DFT results

HSE06 on r2SCAN geometries run on R3m-phase InGaZnO4 doped on the Ga site at Si/(Si + Ga) = 11.1 at.% (1.4×10²¹ Si atoms/cm³), gallium and zinc occupying different crystal layers, neutral dopant superlattice, r2SCAN cell parameters of the undoped host, SOC excluded (remark: not checked against measurements) finished: Fermi energy measured from the bottom of the conduction band = 1.359 eV
TASK on r2SCAN geometries run on Zr-substituted R3m InGaZnO4 (In-site fraction 6.25%, dopant density 7.7×10²⁰ cm⁻³), gallium and zinc occupying different crystal layers, neutral dopant superlattice, r2SCAN cell parameters of the undoped host, SOC excluded (remark: not checked against measurements) finished: E_F − E_C (undoped host with the same number of electrons in jellium) = 0.925 eV
HSE06 on r2SCAN geometries run on F-43m InAs with [Se_As] = 1.1×10²¹ cm⁻³ (6.25% of As sites), ordered neutral dopants, r2SCAN+rVV10 lattice parameters of the pristine host, spin-orbit coupling neglected (remark: not checked against measurements) finished: Fermi level position above the conduction band edge of the undoped host in the rigid-band approximation (RBA) at the same electron count = 1.501 eV, density of states at the Fermi energy for a rigid-band model of the pristine host with equal electron density = 5e+21 per eV per cm³
LAK on r2SCAN geometries run on ZnO (P63mc) with Sb on 2.78% of the Zn sites (1.2×10²¹ cm⁻³), periodic array of neutral dopants, at the undoped r2SCAN lattice, site symmetry 3m, no spin-orbit coupling (remark: not checked against measurements; another form is close in energy, and other methods may prefer it) finished: Fermi energy measured from the bottom of the conduction band = 0.796 eV
r2SCAN run on 3C-SiC:As (F-43m, [As] = 3.0×10²¹ cm⁻³, 6.25% of Si sites), periodic neutral impurities, r2SCAN lattice of the undoped host, spin-orbit coupling neglected (remark: not checked against measurements) finished: E_F − E_C (undoped host with the same number of electrons in jellium) = 0.963 eV
HSE06 on r2SCAN geometries run on F-doped β-Ga2O3 (C2/m, 2.78% of O sites substituted, 1.6×10²¹ cm⁻³), dopants: neutral and periodic, site neighbors: 3 Ga (1 tetrahedral), lattice: undoped r2SCAN, site symmetry: m, SOC: off (remark: not checked against measurements; another form is close in energy, and other methods may prefer it) finished: Fermi energy measured from the bottom of the conduction band = 1.414 eV
TASK on r2SCAN geometries run on R3m-phase InGaZnO4 doped on the Ga site at Hf/(Hf + Ga) = 25 at.% (3.1×10²¹ Hf atoms/cm³), gallium and zinc occupying different crystal layers, neutral dopant superlattice, r2SCAN cell parameters of the undoped host, SOC excluded (remark: not checked against measurements) finished: E_F − E_C (undoped host with the same number of electrons in jellium) = 1.933 eV
LAK on r2SCAN geometries run on ZnO (P63mc) with B on 2.78% of the Zn sites (1.2×10²¹ cm⁻³), periodic array of neutral dopants, at the undoped r2SCAN lattice, no spin-orbit coupling (remark: not checked against measurements) finished: Fermi energy measured from the bottom of the conduction band = 1.158 eV
LAK on r2SCAN geometries run on Mo-doped ZnO (P63mc, 2.78% of Zn sites substituted, 1.2×10²¹ cm⁻³), ordered neutral dopants, r2SCAN lattice parameters of the pristine host, site symmetry 3m, spin-orbit coupling neglected (remark: not checked against measurements) finished: E_F − E_C (undoped host with the same number of electrons in jellium) = 1.653 eV
LAK on r2SCAN geometries run on ZnO:Mo (P6₃mc) with [Mo] = 8.8×10²⁰ cm⁻³ (2.08% of Zn sites), periodic neutral impurities, r2SCAN lattice of the undoped host, spin-orbit coupling neglected (remark: not checked against measurements) finished: E_F − E_C (undoped host with the same number of electrons in jellium) = 1.442 eV
LAK on r2SCAN geometries run on ZnO (P63mc) with Br on 2.78% of the O sites (1.2×10²¹ cm⁻³), periodic array of neutral dopants, at the undoped r2SCAN lattice, no spin-orbit coupling (remark: not checked against measurements) finished: Fermi level position above the conduction band edge of the undoped host in the rigid-band approximation (RBA) at the same electron count = 1.181 eV, density of states at the Fermi energy for a rigid-band model of the pristine host with equal electron density = 2e+21 per eV per cm³
HSE06 on r2SCAN geometries run on cubic In2O3 (space group Ia-3) in which Ge replaces 3.12% of the In atoms (9.5×10²⁰ cm⁻³), r2SCAN cell dimensions of the dopant-free crystal, periodic neutral dopants on 6-coordinate sites with O ligands, local point group -3, spin-orbit effects excluded (remark: not checked against measurements; another form is close in energy, and other methods may prefer it) finished: Fermi energy measured from the bottom of the conduction band = 1.222 eV